According to MACE-MPA-0+D3(BJ) (machine-learned potential), a nanosheet of ordered SnS0.5Se1.5 [Pm, no. 6] (layer number N = 1) has a formation energy of -0.35 eV per atom.

At the rev-vdW-DF2 level, the point defect Sb_Bi^{0} (site 2 of 2) in Bi2GeSb2Te7 [P3m1, no. 156] (36-site supercell) shows a computed widest gap near the Fermi level of 0.229 eV and a computed gap between filled and empty levels of 0.229 eV.

At the r²SCAN level, the point defect Ga_Al in SrAl2Si2 (strontium aluminum silicide) [P-3m1, no. 164] (sublattice concentration 1/12) shows a lattice constant a of 4.187 Å, a lattice constant c of 7.437 Å, a mean distance from the doped site to its 4 nearest neighbours of 2.537 Å and a change in volume per atom of -0.097 %.

According to PET-OMat-S (machine-learned potential), the (101) surface of KInTe2 (potassium indium telluride) [I4/mcm, no. 140] (11.4-Å-thick slab) has a surface energy of 0.26 J/m².

According to GGA-PBE, PtCuAl4 intermetallic [I422, no. 97] has a density of states within about 0.4 eV of the Fermi level of 0.362 states/eV per atom.

At the SevenNet-0+D3(BJ) (machine-learned potential) level, the point defect V_Al^{0} in Ga2AlN3 (gallium aluminum nitride) [I-4m2, no. 119] (30-atom supercell, elemental reference states) shows a formation energy of 9.84 eV.

According to EAM (force field), the (10-11) surface of PtNi2 intermetallic [P-3m1, no. 164] (4.3-Å-thick slab) has a surface energy of 2.41 J/m².

At the GGA-PBE level, ordered Hf0.25Zr0.25Ti0.5O2 [P1, no. 1] shows a volume of 11.0 Å³ per atom.

At the GGA-PBE level, the (11-20) surface of Ga2S3 [R-3] (9.3 Å film) (remark: doubtful: the cells may differ in a second way, such as a distortion that only some of them made, so their differences needn't come from the stated change) shows a surface energy of -0.06 J/m².

At the r²SCAN level, VTiSi4 [C2/m] shows a density of states within about 0.4 eV of the Fermi level of 0.402 states/eV per atom.

At the r²SCAN level, a (010)-oriented Ge2Si4W3 surface [C2/m, no. 12] (9.2-Å-thick slab) (remark: doubtful: it includes the strain energy of another functional's geometry) shows a surface energy of 2.17 J/m².

According to HSE06@PBE, a nanosheet of ordered Bi2S0.5Se0.5Te2 [C2/m, no. 12] (number of layers: 2) has a computed smallest direct gap of 0.884 eV.

At the GGA-PBEsol level, a (100)-oriented ferroelectric orthorhombic O2Zr surface (10.6-Å-thick slab) shows an ionization energy of 7.13 eV.

According to GGA-PBE, the (010) surface of Pd4Au3Ag2In3 intermetallic [Imm2, no. 44] (6.3-Å-thick slab) has a surface energy of 0.94 J/m².

According to GGA-PBEsol, BIn2PSb2 [P3m1, no. 156] has a density of states within about 0.2 eV of the Fermi level of 0.146 states/eV per atom.

At the GGA-PBEsol level, a (100)-oriented melilite-type La2N4O3Si3 surface (7.8-Å-thick slab) shows an electron affinity of 2.18 eV.

According to revPBE, Co3NiSi2 [P21/m] (remark: doubtful: it includes the strain energy of another functional's geometry) has a formation energy of -0.37 eV per atom.

According to GGA-PBE, the point defect Bi_Tl^{0} in TlBiSe2 (thallium bismuth selenide) [R-3m, no. 166] (28-atom supercell, +1.2% in-plane biaxial strain, (0001)-oriented in the ordered crystal's frame) (remark: doubtful) has a net spin moment of the cell of 0.249 μB and a largest spin moment on one atom of 0.048 μB.

According to HSE, a (110)-oriented diamond-cubic Ge surface (18.3-Å-thick slab passivated with hydrogen) has an ionization energy of 4.67 eV.

At the GGA-PBE level, Al2AsSb [Cm] shows a mean distance from As to its 4 nearest neighbours of 2.512 Å.

Experiment gives bulk PbSe (cubic, Fm-3m) a band gap of 0.27 eV (300 K). According to HSE06@PBE, a (110)-oriented rocksalt PbSe surface [Fm-3m, no. 225] (17.5-Å-thick slab) has a computed band gap of 1.12 eV.

At the GGA-PBEsol level, a (001)-oriented cubic SnTe surface (6.3-Å-thick slab) shows a surface energy of 0.21 J/m².

At the rev-vdW-DF2 level, a sheet of Sn2SSe [Amm2] (2 layers) (remark: doubtful) shows a hole mass (harmonic mean over directions) of 0.140 m_e.

At the GGA-PBE level, the point defect As_S in wurtzite CdS (doped with 5.56% arsenic and biaxially strained by -0.8% in the (0001) plane) shows a net spin moment of the cell of 1 μB and a largest spin moment on one atom of 0.225 μB.